{"formula": "CaPbMo2O8", "sg": "I-4, no. 82", "xc": "DFT (PBEsol)", "lattice constant a [Å]": 5.325, "c-axis lattice parameter [Å]": 11.66}
{"formula": "BiAsSeTe2", "sg": "R3m, no. 160", "case": "isolated sheet, 2-layer stack", "xc": "r2SCAN+D4", "remark": "doubtful", "electron affinity χ [eV]": 4.59}
{"formula": "Sb2S3", "sg": "R-3m, no. 166", "case": "isolated sheet, number of layers: 1", "xc": "r2SCAN+D4", "hole effective mass (harmonic mean over directions) [m₀]": 0.792}
{"formula": "InGaS2", "case": "sheet", "xc": "DFT (PBE)", "lattice constant a [Å]": 3.769, "height difference Δz between the highest and lowest atoms [Å]": 4.946}